[PET-OMAD-S (machine-learned potential)] In3V2Nb [C2/m, no. 12]: bulk modulus B0 = 135 GPa
[PET-OMAD-S (machine-learned potential)] Ti5TaC3 [P31m, no. 157]: bulk modulus B0 = 147 GPa
[DFT (PBEsol)] CrFe4Co [F-43m] (remark: doubtful): bulk modulus B0 = 194 GPa
[DFT (PBEsol)] Na2Ni2PdSe4 [C2/m]: bulk modulus B0 = 30 GPa
[MACE-MPA-0 (machine-learned potential)] SnCdNa2Se2S2 [C2, no. 5]: bulk modulus B0 = 27 GPa
[DFT (PBEsol)] MoTiSi [P-62m, no. 189]: bulk modulus B0 = 198 GPa
[DFT (PBEsol)] In2TiLa5N2 [I4/mmm, no. 139]: bulk modulus B0 = 79 GPa
[DFT (PBEsol)] Ge8Si7C [R3m, no. 160]: bulk modulus B0 = 85 GPa